rhombohedral lanthanum praseodymium aluminum oxide LaPrAl2O6 (space group R32, #155) by r²SCAN => bulk elastic modulus 204 GPa
MnTiO2(OH)2 (space group Fdd2) by r2SCAN+U => bulk elastic modulus 108 GPa
orthorhombic CuSi2N3 (space group Imm2, #44) by r²SCAN => bulk elastic modulus 226 GPa
hexagonal Tc4CN (space group P-6m2, #187) by r²SCAN => bulk elastic modulus 366 GPa
tetragonal Ti15CrAl16 intermetallic (space group P4/mmm, #123) by r²SCAN => bulk elastic modulus 109 GPa
orthorhombic cobalt nickel silicide CoNi3Si2 (space group Pmn2_1, #31) by r²SCAN => bulk elastic modulus 218 GPa
rhombohedral magnesium vanadium oxide Mg3VO4 (space group R-3m, #166) by r2SCAN+U => bulk elastic modulus 171 GPa
cubic lithium cobalt germanide LiCo2Ge (space group Fm-3m, #225) by r²SCAN => bulk elastic modulus 131 GPa
tetragonal barium molybdenum oxide Ba2MoO4 (space group I4/mmm, #139) by r²SCAN => bulk elastic modulus 125 GPa
rhombohedral lithium ruthenium tungsten oxide Li2RuWO6 (space group R3, #146) by r2SCAN+U => bulk elastic modulus 157 GPa
cubic cesium radium arsenide CsRaAs (space group F-43m, #216) by r²SCAN => bulk elastic modulus 19 GPa
tetragonal calcium lanthanum cobalt nitride Ca7LaCo8N8 (space group P-4m2, #115) by r²SCAN => bulk elastic modulus 106 GPa